According to CCSD(T)//ωB97X-D3(BJ), the gas-phase dipolar dissociation e⁻ + LiH → Li⁺ + H⁻ + e⁻ (remark: not checked against measurements) has a thermochemical onset at 0 K of 7.05 eV.
At the r2SCAN-D4//ωB97X-D3(BJ) level, the gas-phase dissociative electron attachment e⁻ + tBuCHO → CH3C(CH2)(CH3)CHO⁻ (rearranged) + H (parent molecule: 2,2-dimethylpropanal) (remark: not checked against measurements) shows a thermochemical onset at 0 K of 3.06 eV.
According to B2GP-PLYP-D3(BJ)//ωB97X-D3(BJ), the gas-phase EI fragmentation pathway GeCl3(OSiH3) + e⁻ → GeCl2(OSiH3) + Cl⁺ + 2e⁻ (remark: not checked against measurements) has a thermochemical onset at 0 K of 16.75 eV.
According to PBE0-D3(BJ)//ωB97X-D3(BJ), the process e⁻ + Ge(GeH3)Cl3 → GeCl3⁻ + GeH3 (DEA, gas phase) (remark: not checked against measurements) has a thermochemical onset at 0 K of -0.91 eV.
According to r2SCAN-D4//ωB97X-D3(BJ), the gas-phase dissociative ionization e⁻ + CuCp(NCMe) → CuCp + MeCN⁺ + 2 e⁻ (NCMe: acetonitrile) (remark: not checked against measurements) has a thermochemical onset at 0 K of 13.59 eV.
According to B2GP-PLYP-D3(BJ)//ωB97X-D3(BJ), the gas-phase dissociative ionization e⁻ + MoO2Me → Mo(O)Me + O⁺ + 2 e⁻ (remark: not checked against measurements) has a thermochemical onset at 0 K of 20.44 eV.
At the r2SCAN-D4//ωB97X-D3(BJ) level, the gas-phase ion-pair formation e⁻ + WH2Cl4 → WH2Cl3⁺ + Cl⁻ + e⁻ (remark: not checked against measurements) shows a thermochemical onset at 0 K of 7.41 eV.
According to B2GP-PLYP-D3(BJ)//ωB97X-D3(BJ), the gas-phase dissociative ionization e⁻ + Ru(allyl)I(CO)3 → Ru(allyl)(CO)3 + I⁺ + 2 e⁻ (remark: not checked against measurements; includes a large, rough spin-orbit shift) has a thermochemical onset at 0 K of 12.81 eV.
According to CCSD(T)//ωB97X-D3(BJ), the gas-phase dissociative ionization e⁻ + EtOH → CH2CH2OH⁺ (rearranged) + H + 2 e⁻ (parent molecule: ethanol) has a thermochemical onset at 0 K of 10.74 eV.
According to B2GP-PLYP-D3(BJ)//ωB97X-D3(BJ), dissociative ionization of gas-phase SiOCl by electron impact to give SiCl⁺ + O + 2e⁻ (remark: not checked against measurements) has a thermochemical onset at 0 K of 12.87 eV.
At the B2GP-PLYP-D3(BJ)//ωB97X-D3(BJ) level, the gas-phase dissociative ionization e⁻ + MoCl4(NMe2) → MoCl4 + NMe2⁺ + 2 e⁻ (remark: not checked against measurements; spin-contaminated; a ground state's spin is unsure; the ion is taken intact, though it has a lower isomer) shows a thermochemical onset at 0 K of 10.69 eV.
According to PBE0-D3(BJ)//ωB97X-D3(BJ), the gas-phase dissociative electron attachment e⁻ + SnCl3(OPh) → SnCl3⁻ + OPh (remark: not checked against measurements) has a thermochemical onset at 0 K of -1.82 eV.
At the PBE0-D3(BJ)//ωB97X-D3(BJ) level, the gas-phase ion-pair formation e⁻ + SiEt(NMe2)3 → Si(NMe2)3⁺ + C2H5⁻ + e⁻ (remark: not checked against measurements) shows a thermochemical onset at 0 K of 8.92 eV.
According to r2SCAN-D4//ωB97X-D3(BJ), the gas-phase EI fragmentation pathway MoO2 + e⁻ → MoO + O⁺ + 2e⁻ (remark: not checked against measurements) has a thermochemical onset at 0 K of 20.24 eV.
According to B2GP-PLYP-D3(BJ)//ωB97X-D3(BJ), the dissociation of an isolated WO2Br molecule into WO2 and Br⁻ upon capture of a free electron (remark: not checked against measurements) has a thermochemical onset at 0 K of 1.07 eV.
At the CCSD(T)//ωB97X-D3(BJ) level, the gas-phase dissociative ionization e⁻ + GaF3(CO) → GaF3 + CO⁺ + 2 e⁻ (remark: not checked against measurements) shows a thermochemical onset at 0 K of 14.50 eV.
According to r2SCAN-D4//ωB97X-D3(BJ), the gas-phase dissociative electron attachment e⁻ + InH3(py) → InH2(py)⁻ (as loosely held pieces) + H (py: pyridine) (remark: not checked against measurements) has a thermochemical onset at 0 K of 2.09 eV.
At the r2SCAN-D4//ωB97X-D3(BJ) level, the gas-phase dissociative electron attachment e⁻ + RhCp(cod) → Rh(cod)⁻ + Cp (cod: 1,5-cyclooctadiene) (remark: not checked against measurements; a ground state's spin is unsure) shows a thermochemical onset at 0 K of 3.79 eV.
According to CCSD(T)//ωB97X-D3(BJ), the electron-induced cleavage of a free Zn(SiH3)2 molecule into neutral Zn(SiH3), the SiH3⁺ fragment ion and 2 outgoing electrons (remark: not checked against measurements) has a thermochemical onset at 0 K of 10.99 eV.
According to ωB97M-V//ωB97X-D3(BJ), the gas-phase dissociative ionization e⁻ + C5Me5H → C10H15 (SMILES [CH2]C1=C(C)C(C)C(C)=C1C) + H⁺ + 2 e⁻ (parent molecule: pentamethylcyclopentadiene) has a thermochemical onset at 0 K of 17.07 eV.
At the PBE0-D3(BJ)//ωB97X-D3(BJ) level, electron-impact ion-pair formation from gas-phase SiFBr2 giving SiBr2⁺ and F⁻ (remark: not checked against measurements) shows a thermochemical onset at 0 K of 10.52 eV.
According to CCSD(T)//ωB97X-D3(BJ), the gas-phase dissociative ionization e⁻ + SiEtF → SiF + C2H5⁺ + 2 e⁻ (remark: not checked against measurements) has a thermochemical onset at 0 K of 11.12 eV.
At the B2GP-PLYP-D3(BJ)//ωB97X-D3(BJ) level, the gas-phase EI fragmentation pathway C2H3Cl + e⁻ → CHClCH + H⁺ + 2e⁻ (parent molecule: chloroethylene) (remark: this method's mean absolute error is over its lab check's limit) shows a thermochemical onset at 0 K of 18.30 eV.
At the B2GP-PLYP-D3(BJ)//ωB97X-D3(BJ) level, the gas-phase dissociative electron attachment e⁻ + VOBr → VBr + O⁻ (remark: not checked against measurements) shows a thermochemical onset at 0 K of 5.32 eV.